First-principles data

At the DFT-HSE06 level, near-interface H interstitial in the m-HfO2(001)/a-SiO2 stack (0.6 Å into the monoclinic HfO2 from interface 2, bonded to 1 O at charge +2, bonded to 1 Hf + 1 Si at charge -1) (remark: one site in one model; a metastable level; a lower state of another sort isn't counted; the H stays a proton, with its electrons on the stack's own atoms; its depth differs with its charge; this method missed its lab check) shows a transition level above valence band of monoclinic HfO2 (+1/0) of 5.14 eV, a transition level below conduction band of monoclinic HfO2 (+1/0) of 0.54 eV, a transition level above valence band of amorphous SiO2 (+1/0) of 5.75 eV, a transition level below conduction band of amorphous SiO2 (+1/0) of 1.72 eV, a transition level above valence band of monoclinic HfO2 (0/-1) of 3.25 eV and a transition level below conduction band of monoclinic HfO2 (0/-1) of 2.43 eV. According to PBE0-D3(BJ), the gas-phase reaction InH2F → InH + HF (remark: not checked against measurements) has an activation enthalpy at 298 K (one step) of 167.5 kJ/mol and an activation entropy at 298 K and 1 bar (one step) of 5 J/(mol K). According to r2SCAN ΔSCF on r2SCAN+rVV10 geometries, a Co atom (in C5H5Co; bonded to 5 C, and to 2 Si and 2 Ti of the surface) of reacted CoCp(CO)2 (split into C5H5Co (on Si and Ti), CO (on Ti) and CO (on Si and Ti)) on bare (001) surface of C54-TiSi2 (areal coverage of 0.64 per square nanometer) (remark: not checked against measurements; the thin slab distorts; the surface is metastable, as it has a lower form; other products may be lower; less sure for a transition metal in a compound) has a core-level Co 2p3/2 binding-energy shift (relative to Co bonded to 7 C in gaseous CoCp(CO)2, after adding the adsorbate-free surface's work function) of -4.17 eV, an initial-state part of the Co 2p3/2 shift (relative to Co bonded to 7 C in gaseous CoCp(CO)2, after adding the adsorbate-free surface's work function) of -1.07 eV and a final-state (screening) part of the Co 2p3/2 shift (relative to Co bonded to 7 C in gaseous CoCp(CO)2, after adding the adsorbate-free surface's work function) of -3.10 eV. At the r2SCAN with a full core hole level, an O atom (of a hydroxyl; neighbours Zn at 1.96 Å (which has 4 O), In at 2.17 Å (6 O); H at 0.983 Å; 0.98 Å from the defect) at interstitial H (charge +1; as a hydroxyl; nearest metals Zn at 2.3 Å, Ga at 2.4 Å, In at 2.5 Å, In at 2.8 Å and Zn at 3.0 Å) in InGaZnO4 quenched into the amorphous state at 3 K ps⁻¹ (broadened by 1 eV, energy scale aligned to the experimental peak of ZnO) (remark: not checked against measurements; a learned potential made the glass; includes a lasting rearrangement of the glass) shows a peak cross-section of the O K-edge absorption (1st of 2 peaks) of 1.05 Mb and a peak cross-section of the O K-edge absorption (2nd of 2 peaks) of 1.66 Mb. At the PBE0-D3(BJ)/SMD//B3LYP-D4 level, the attack of aqueous F⁻, accompanied by NH4⁺, on SiO2 (modeled by the Si(OSiH3)3-OH cluster) with rupture of the Si–O bond (reactants plus 3 explicit H2O, preformed etchant complex conc. 1 M, associative mechanism, alt. to lowest path found) (remark: this method missed its lab check) shows a Gibbs energy barrier at 25 °C (largest rise from the reactants or any minimum reached first) of 78.8 kJ/mol. According to r2SCAN+rVV10, monoclinic (P21/c) HfO2 with Al on 12.5% of the cation sites and compensating vacancies on 3.12% of the O sites, with the dopants filling adjacent cation planes in turn, normal to the polar phase's a axis (Hf28Al4O62 supercell, zero stress) (remark: not checked against measurements) has a shortest edge of the pseudocubic cell of 5.084 Å, a middle edge of the pseudocubic cell of 5.115 Å and a longest edge of the pseudocubic cell of 5.211 Å. According to r2SCAN+rVV10, the reaction Cl* + H* → HCl(g) (recombinative desorption) at neighbouring atoms of two dimers in one row (Si-Cl and Si-H) on H-terminated Si(001)-(2×1) apart from the reaction site, with one subsurface Ge atom directly below the reaction site (2.36 nm² simulation cell) (remark: this method missed its lab check on barriers; the products lie above the transition state) has an activation barrier of 3.00 eV and an overall barrier (largest rise from any state to a later one, desorption included) of 3.18 eV. According to PBEsol on HSE06 geometries, interstitial H (charge -1; 2.3 Å into the Al0.25Ga0.75N from the interface at the Ga face (0001) of GaN; nearest its centre are H at 0.0 Å, Ga at 1.8 Å and Ga at 1.8 Å) in a stack of pseudomorphic Al0.25Ga0.75N on GaN(0001) (remark: atoms' shifts narrowly missed their lab check; one small model of the interface; the alloy is an ordered stand-in) has an initial-state Ga 2p binding-energy shift caused by the defect (mean over 3 atoms 1.8 Å from the defect's centre) of -0.71 eV, an initial-state N 1s binding-energy shift caused by the defect (mean over 3 atoms 2.4 Å from the defect's centre, the lower in value of 2 sorts there) of -0.80 eV, an initial-state N 1s binding-energy shift caused by the defect (mean over 3 atoms 2.4 Å from the defect's centre, the higher in value of 2 sorts there) of -0.55 eV, an initial-state Ga 2p binding-energy shift caused by the defect (mean over 3 atoms 2.6 Å from the defect's centre) of -0.33 eV, an initial-state Ga 2p binding-energy shift caused by the defect (one atom 3.7 Å from the defect's centre) of -0.47 eV and an initial-state Ga 2p binding-energy shift caused by the defect (mean over 2 atoms 3.8 Å from the defect's centre) of -0.47 eV. According to ωB97M-V//ωB97X-D3(BJ), the gas-phase reaction Hf(CH3)2Cp2 + Si(NH2)4 → Hf(CH3)(NH2)Cp2 + Si(CH3)(NH2)3 (second reactant: a molecular model of an amino group; surface modeled: silicon nitride) (remark: not checked against measurements) has a reaction enthalpy at 298 K of -32.9 kJ/mol, a Gibbs energy of reaction at 100 °C and 1 bar of -40.5 kJ/mol, a Gibbs energy of reaction at 200 °C and 1 bar of -42.5 kJ/mol, a Gibbs energy of reaction at 300 °C and 1 bar of -44.5 kJ/mol and a Gibbs energy of reaction at 400 °C and 1 bar of -46.4 kJ/mol. According to r2SCAN-D4//ωB97X-D3(BJ), the gas-phase dissociation ZrCp → Zr + Cp (remark: not checked against measurements; a ground state's spin is unsure; an atom's spin-orbit lowering may be too small) has a bond dissociation energy at 0 K of 4.29 eV. According to r2SCAN-D4//ωB97X-D3(BJ), the gas-phase dissociative electron attachment e⁻ + RuMeCl3 → RuCl3⁻ + CH3 (remark: not checked against measurements; a ground state's spin is unsure) has a thermochemical threshold energy at 0 K of -1.45 eV. At the B2GP-PLYP-D3(BJ)//ωB97X-D3(BJ) level, the gas-phase dissociative ionization e⁻ + OsO2Cl → OsOCl + O⁺ + 2 e⁻ (remark: not checked against measurements; includes a large, rough spin-orbit shift) shows a thermochemical threshold energy at 0 K of 19.81 eV. According to HSE06 on r2SCAN+rVV10 geometries, tetragonal (P42/nmc) Hf0.5Zr0.5O2 with Si on 6.25% of the cation sites (clamped to the polar phase's (111) plane at +3% biaxial strain, in its own lowest orientation, one quasi-random Hf15Zr15Si2O64 cell) (remark: the same calculation in r2SCAN+rVV10 missed its lab check; the tetragonal cell is distorted, and is tetragonal only on average) has an energy relative to the monoclinic film of -26.0 meV per formula unit. According to rev-vdW-DF2, substitutional defect Fe_S in an unsupported 2H-WS2 sheet one monolayer thick (remark: not checked against measurements) has a formation energy when neutral (from bcc Fe and α-S) of 4.30 eV. According to binary-encounter-Bethe (BEB) theory on Hartree-Fock orbitals with an ωB97M-V threshold, gaseous S2Cl2 (name: disulfur dichloride) (remark: not checked against measurements) has a total electron-impact ionization cross section at 70 eV of 12.6 Å², a total electron-impact ionization cross section at 100 eV of 12.0 Å², a total electron-impact ionization cross section at 200 eV of 9.20 Å², a total electron-impact ionization cross section at 500 eV of 5.23 Å² and a total electron-impact ionization cross section at 1000 eV of 3.12 Å². According to transition-state theory on rev-vdW-DF2//r2SCAN+rVV10, the reaction [C2H3O2]* + AlMe2(OiPr) → Me* + [C2H3O2]AlMe(OiPr)* (AlMe2(OiPr) = isopropoxodimethylaluminium) at a full inhibitor layer of acetic acid (bound by AcOH → C2H3O2* + ½ H2; 7.6 per nm²), less one molecule per cell, on bare (0001) face of ruthenium (cell footprint 1.57 nm², gas pressure set to 10 Pa) (remark: not checked against measurements; with estimated vibrations) has a Arrhenius activation energy of the reaction from the adsorbed state (250 °C) of 0.49 eV, a log10 of the rate constant of the reaction from the adsorbed state in s⁻¹ (250 °C) of 8.4, a log10 of the reverse rate constant in s⁻¹ (250 °C) of -0.2 and a log10 of the forward rate per site in s⁻¹, ignoring the reverse reaction (250 °C) of 0.1. At the HSE06 on r2SCAN geometries level, an extra Ge atom in amorphous InGaZnO4 (Fermi level at mid-gap) (remark: not checked against measurements; a learned potential made the glass; the cell was lower at charge +3, which isn't counted) shows a most stable charge state of 4 e. At the a collision-limit estimate on CCSD(T)//PBE0-D3(BJ) level, the gas-phase reaction MoO2Br2 → MoOBr2 + O (remark: not checked against measurements) shows a log10 of an upper bound on the high-pressure rate constant in s⁻¹ (200 °C) of -46.6, a log10 of an upper bound on the high-pressure rate constant in s⁻¹ (300 °C) of -35.3 and a log10 of an upper bound on the high-pressure rate constant in s⁻¹ (400 °C) of -27.4. At the ωB97M-V//ωB97X-D3(BJ) level, the gas-phase dissociative electron attachment e⁻ + OsOCl3 → OsCl3⁻ + O (remark: not checked against measurements) shows a thermochemical threshold energy at 0 K of 1.83 eV. According to transition-state theory on rev-vdW-DF2//r2SCAN+rVV10, the reaction O-H* + Hf(NMe2)4 → O-Hf(NMe2)3* + HNMe2 (Hf(NMe2)4 = tetrakis(dimethylamido)hafnium) at a full inhibitor layer of butylphosphonic acid (bound by BuPO3H2 + OH* → PC4H10O3* + H2O; 3.4 per nm²), less one molecule per cell, on amorphous SiO2 film surface with an areal OH density of 4.1/nm² (cell footprint 1.45 nm², gas pressure set to 10 Pa) (remark: not checked against measurements; a higher saddle may lie on the way; an unconfirmed saddle; one patch of a glass that a learned potential made; the separated products may be too high; the slab has a lower form; with estimated vibrations) has a log10 of the net rate per site in s⁻¹, ignoring competing reactions (150 °C) of 1.4, a log10 of the net rate per site in s⁻¹, ignoring competing reactions (250 °C) of 0.0 and a log10 of the net rate per site in s⁻¹, ignoring competing reactions (350 °C) of -0.8. According to r2SCAN+rVV10, the orthorhombic antipolar polymorph of Hf0.5Zr0.5O2 with Pbca symmetry (on a (111) polar-phase template at -2% epitaxial strain, in its own energetically favored orientation, one Hf16Zr16O64 quasirandom configuration) has a volume per cation site of 32.57 Å³ and a mean in-plane stress (positive if tensile) of -8.1 GPa. At the LAK on r2SCAN geometries level, a Zn atom (bonded to 4 O; 3.08 Å from the defect) at an O vacancy holding one H (charge +1; as H on metal; the missing O was bonded to 1 In and 2 Ga; nearest metals In at 1.9 Å, Ga at 2.4 Å, Ga at 2.7 Å, Zn at 3.2 Å and Zn at 3.3 Å) in amorphous oxide with a metal composition of In:Ga:Zn = 2:1:1 (remark: such values missed their lab check; a learned potential made the glass) shows a quadrupole coupling C_Q of ⁶⁷Zn of 34.6 MHz. At the DFT-r2SCAN level, substitutional V on the Ag site at the (111) intrinsic stacking fault in cubic Ag (Fm-3m, No. 225) (remark: this method missed its lab check) shows a change in the fault energy per 1% of sites (estimated for a dilute random solution) of 1.4 mJ/m². At the DFT-r2SCAN level, P_Ti at the coherent C54-TiSi2(001)/O-terminated SiO2(0001) (α-quartz) interface (interfacial area of 0.59 nm² per solute, 1:1 surface-cell matching, rotated 0.1°, strains of -2.9% and -3.4% applied to SiO2, a the shortest and c the longest lattice axis) (remark: not checked against measurements; an idealized interface, with no sites tried inside the SiO2; the host has moments that may be an artifact; the conductor would break within itself first; the fracture surfaces are metastable; the bare oxygen-rich face may have a lower form) shows a free-surface segregation energy from a substitutional site in bulk TiSi2 (negative if bound) (solute on the TiSi2 fracture surface) of -5.71 eV. At the PBEsol on rescaled r2SCAN geometries level, an unsupported nanowire of diameter 0.57 nm with its axis along [110], made of cubic RuAl (Pm-3m, No. 221) (8 atoms/cell, cell formula Al4Ru4, 300 K, I ∥ wire axis) (remark: not checked against measurements; functionals differ widely on its moments; its moments gain little, and may vanish with more k-points; very sensitive to the Fermi level; another spin state competes) shows a ballistic conductance (Fermi level shifted by -0.2 eV) of 2.00 G₀, a ballistic conductance (Fermi level shifted by -0.1 eV) of 1.86 G₀, a ballistic conductance (Fermi level shifted by +0.1 eV) of 3.39 G₀ and a ballistic conductance (Fermi level shifted by +0.2 eV) of 3.51 G₀. According to HSE06 on r2SCAN geometries, an O atom (bonded to 3 Ga; 3.14 Å from the defect) at an O vacancy (charge +2; the missing O was bonded to 4 Ga; nearest metals Ga at 1.9 Å, Ga at 2.1 Å, Ga at 2.4 Å, Ga at 2.6 Å and Ga at 3.1 Å) in amorphous Ga2O3 (a-Ga2O3) (remark: such values missed their lab check; a learned potential made the glass) has a quadrupole coupling C_Q of ¹⁷O of 5.54 MHz. According to rev-vdW-DF2, Mo(321) with an adlayer of H atoms (periodic surface cell of 1.11 square nanometres) has a work function (16.2 per nm²) of 5.18 eV, a mean Bader charge per adsorbate (16.2 per nm²) of -0.41 e, a work function (21.6 per nm²) of 5.23 eV, a mean Bader charge per adsorbate (21.6 per nm²) of -0.38 e, a work function (23.4 per nm²) of 5.21 eV and a mean Bader charge per adsorbate (23.4 per nm²) of -0.36 e. At the ωB97X-D3(BJ) level, the transition state of the gas-phase reaction HN(CH3)2 + Si(OCH3)(OSiH3)3 → CH3OH + Si(OSiH3)3(N(CH3)2) (singlet path, step 1 of 2; second reactant: a molecular model of a methoxy group; surface modeled: silica) shows a H-N distance (bond that the reaction breaks) of 1.02 Å, a H-N Mayer bond order (bond that the reaction breaks) of 0.90, a Si-O distance (bond that the reaction breaks) of 2.26 Å, a Si-O Mayer bond order (bond that the reaction breaks) of 0.20, a H-O distance (bond that the reaction forms) of 2.05 Å and a H-O Mayer bond order (bond that the reaction forms) of 0.03. At the HSE06 on r2SCAN geometries level, an O atom (bonded to 2 In and 2 Zn at 1.92 to 2.20 Å) in amorphous oxide with a metal composition of In:Ga:Zn = 4:2:3 (defect-free quenched configuration #1) (remark: such values missed their lab check; a learned potential made the glass) shows a quadrupole coupling C_Q of ¹⁷O of 2.95 MHz. According to transition-state theory on optB88-vdW//r2SCAN+rVV10, the reaction O-H* + Ru(cymene)(chd) → O-Ru(chd)(cymene·H)* (Ru(cymene)(chd) = (1,3-cyclohexadiene)(p-cymene)ruthenium) on Cu2O(100) slab with 5.6 bridge-bonded OH per nm² (native Cu oxide model) (cell footprint 1.43 nm², gas pressure set to 10 Pa) (remark: r2SCAN+rVV10 missed its lab check on sticking probabilities; a lower path may exist; crowded by its periodic images; the product can fall back, so it assumes a further step that takes 1 s; with estimated vibrations) has a log10 of the net rate per site in s⁻¹, ignoring competing reactions (150 °C) of -17.6, a log10 of the net rate per site in s⁻¹, ignoring competing reactions (250 °C) of -16.8, a log10 of the net rate per site in s⁻¹, ignoring competing reactions (350 °C) of -16.7 and a log10 of the net rate per site in s⁻¹, ignoring competing reactions (450 °C) of -16.7. According to ωB97M-V//ωB97X-D3(BJ), the gas-phase dissociation MoMe(CO)2⁺ → Mo(CO)2 + CH3⁺ (remark: not checked against measurements; a ground state's spin is unsure) has a dissociation energy at 0 K of 5.34 eV. At the DFT-HSE06 level, an O vacancy holding one H (charge 0; as H on metal; the missing O was bonded to 3 Ga; nearest metals Ga at 1.8 Å, Ga at 1.9 Å, Ga at 2.2 Å, Ga at 3.3 Å and In at 3.9 Å) in amorphous indium gallium oxide with an atomic In:Ga ratio of 1:5 (remark: not checked against measurements; a learned potential made the glass; the structure isn't a minimum in HSE06) shows an energy relative to the mean of the two neighbouring charge states (positive if this form is never stable) of 0.76 eV.